{"formula": "Mn5O8", "sg": "C2/m", "xc": "r2SCAN+rVV10", "formation enthalpy [eV atom⁻¹]": -2.12}
{"formula": "Ga2Fe6B", "sg": "P-62m", "xc": "r2SCAN", "V/N [Å3/atom]": 11.6}
{"formula": "15R-ZnS", "xc": "phonons at Γ and the response to a field (r2SCAN+rVV10)", "static relative permittivity supplied to AMSET": 8.3, "polar phonon effective energy ħω_eff [meV]": 43}
{"formula": "Cd2O3H2", "sg": "P-3m1", "xc": "r2SCAN+D4", "formation enthalpy [eV atom⁻¹]": -1.19}
{"formula": "Cs2S3(221)", "sg": "Cmc21", "xc": "r2SCAN+rVV10", "surface energy per unit area [J m-2]": 0.27}
{"formula": "ScGeO(100)", "sg": "P4/nmm", "xc": "r2SCAN", "vacuum work function [eV]": 3.78}
{"formula": "orthorhombic NiGe(210)", "sg": "Pnma", "case": "without spin polarization", "xc": "r2SCAN", "surface energy per unit area [J m-2]": 1.44}
{"formula": "ZrBi6O12", "sg": "R-3", "xc": "r2SCAN+rVV10", "calculated band gap [eV]": 0.00}